Calculated properties

When the Si-terminated (112) slab of tetragonal WSi2 with O substituted at one Si site 0.5 Å below the surface (optimized geometry has O off its nominal site) is calculated with r2SCAN+rVV10 on rescaled rev-vdW-DF2 geometries (remark: the same calculation in rev-vdW-DF2 missed its lab check on pure metals), the E_f(O_Si) referenced to H2O(g) − H2(g) and solid Si is 0.02 eV and the E_segr from a like site at 4.4 Å depth to this site (negative if exothermic) is -3.53 eV.

When a neutral Be atom interacting with a neutral Cd atom in vacuum (lowest state found, V(r)/(Z_1Z_2e²/4πε_0r)) is calculated with scalar-relativistic r2SCAN (remark: not checked against measurements), the screening function χ at an internuclear separation of 0.125 Å is 0.398, the screening function χ at an internuclear separation of 0.15 Å is 0.347, the screening function χ at an internuclear separation of 0.2 Å is 0.275, the screening function χ at an internuclear separation of 0.25 Å is 0.220, the screening function χ at an internuclear separation of 0.3 Å is 0.175 and the screening function χ at an internuclear separation of 0.35 Å is 0.139.